First-principles data

The (100) facet of La-Rh-Ag-Ga compound LaRhAgGa₂ (P4/nmm, No. 129) (4.3 Å thick layer) was studied in r2SCAN, where its E_vac − EF equals 3.8 eV.
Within LDA, a neutral Mg vacancy (site 1 of 4) in Mg7CuO8 (P4/mmm) (32-atom cell, from the pure elements) (remark: doubtful: a missing or small moment may come from starting with too little spin, or none) is found to have a ΔEf of 5.8 eV.
Within HSE06, a neutral chlorine vacancy (VCl) (site 1 of 2) in gamma-PbCsCl₃ (pure-element reservoirs, 40-atom supercell) (remark: doubtful: it includes the strain energy of another functional's geometry) is found to have a ΔEf of 3.4 eV.
Within PBEsol, a neutral zirconium vacancy (VZr) (site 1 of 2) in zirconium titanium nitride Zr₄Ti₃N₇ (P1̄, No. 2) (pure-element reservoirs, 28-atom supercell) is found to have a ΔEf of 3.4 eV.
The (110) facet of vacancy-ordered double perovskite PdRb₂Br₆ (Fm3̄m, No. 225) (14.6 Å thick layer) was studied in CHGNet 0.3.0+D3(BJ) (machine-learned potential), where its specific surface energy equals 0.3 J/m^2.
The (101̄1) facet of Co-Au-Sn compound Co₂AuSn₄ (R3̄m, No. 166) (10.7 Å thick layer) was studied in PBEsol, where its near-Fermi-level density of states (DOS, window half-width ≈ 0.2 eV) equals 0.763 states/eV per atom.
The (110) facet of hafnium molybdenum silicide HfMoSi₄ (P4/mmm, No. 123) (9.1 Å thick layer) was studied in WC, where its near-Fermi-level density of states (DOS, window half-width ≈ 0.2 eV) equals 0.537 states/eV per atom.
Within PET-OMAD-S (machine-learned potential), AuAsTe (Cm) is found to have a heat of formation of 0.0 eV per atom.
Within r2SCAN, a neutral O vacancy in PbPdO2 (Imma) (32-atom cell) is found to have a mean radial shift ⟨Δr⟩ of the defect's first neighbours (negative if inward) of -0.236 angstrom and a largest host-atom relaxation distance of 0.252 angstrom.
Within WC, the (001) surface of La2Sb (Pnma) (21.0 Å film) is found to have a near-Fermi-level density of states (DOS, window half-width ≈ 0.2 eV) of 1.192 states/eV per atom.
Within PBEsol, antimony at the zinc position (SbZn) (next to 4 Te) in Zn₅SSe₂Te₂ (I4̄m2, No. 119) (substituted fraction x = 1/15) is found to have a total magnetization of the cell of 0.907 Bohr magnetons and a max. atomic spin moment ms of 0.243 Bohr magnetons.
The (010) surface of Mg2AgInS4 (Cm) (10.1 Å film) was studied in r2SCAN+D4, where its ionization potential equals 5.7 eV.